First-principles data

We ran DFT-PBEsol on the band of the Si-O stretch of OH bonded to Si (mixed with the bend of OH bonded to Si; motion of the slab's own bonds; the higher in wavenumber of 2 such; one mode per cell) at the reacting site before the step O-SiMe3* + SiH(NMe2)3 → O-SiH(NMe2)2* + SiMe3(NMe2) (earlier: SiMe3(NMe2) binds at O-H and loses NMe2 as HNMe2) on SiO2(101) (α-cristobalite, 4.9 single silanols/nm²) (1.6 nm² cell) and found that its mean length of the stretching bonds is 1.643 Å. We ran rev-vdW-DF2 on the band of the O-H stretch of OH bonded to two Al (the lower in wavenumber of 2 such; one mode per cell) at the reacting site before the step O-H* + RuCp2 → O-Ru(C5H5)* + CpH on (0001)-oriented α-Al2O3 with a hydroxylated surface (15.3 bridging OH sites/nm²) (1.4 nm² cell) and found that its mean length of the stretching bonds is 0.972 Å. We ran rev-vdW-DF2 on the band of the Si-N stretch of NH2 bonded to Hf and Si (2 modes per cell) at the reacting site after the step N-HfCl(NH2)2* + NH3 → N-Hf(NH2)3* + HCl (earlier: HfCl4 binds at N-H and loses Cl as HCl, then NH3 replaces the grafted group's Cl with NH2, releasing HCl (twice)) on (0001) surface of β-Si3N4 bearing 6.0 NH2 and 6.0 NH per square nanometer (1.5 nm² cell) (remark: the product may have lower forms) and found that its mean length of the stretching bonds is 1.779 Å. When the band of the Sn-H stretch of SnH bonded to three Si (one mode per cell) at the reacting site before the step H* + H* → H2(g) (at the two atoms of one dimer (Si-H and Sn-H)) on slab of Si(001) with an otherwise unterminated 2×1 surface (2.4 nm² cell) is calculated with rev-vdW-DF2, the mean length of the stretching bonds is 1.730 Å.